anatase-type ZrO2 was studied in PET-OMAD-S (machine-learned potential), where its energy difference ΔE with respect to the P42/nmc phase equals 26.71 meV atom⁻¹.
1T-ZrSe2 (P-3m1) was studied in GFN1-xTB (tight binding) (remark: doubtful: it relaxed to a cell whose proportions differ from the given one's by over 8%), where its energy difference ΔE with respect to the P42/nmc phase equals -12.31 meV atom⁻¹.
Within PBE, HfS2 (Fm-3m) is found to have an energy difference ΔE with respect to the P42/nmc phase of 80.51 meV atom⁻¹.
Within PET-MAD-S 1.6 (machine-learned potential), ZrS2 (I41/amd) is found to have an energy difference ΔE with respect to the P42/nmc phase of -121.0 meV atom⁻¹.
Within PBE, NaBH4 (P42/nmc) (started as P-421c) is found to have an energy difference ΔE with respect to the P42/nmc phase of 0.000 meV atom⁻¹.
rutile (TiO2) was studied in LDA (remark: doubtful: it includes the strain energy of another functional's geometry), where its energy difference ΔE with respect to the P42/nmc phase equals -89.45 meV atom⁻¹.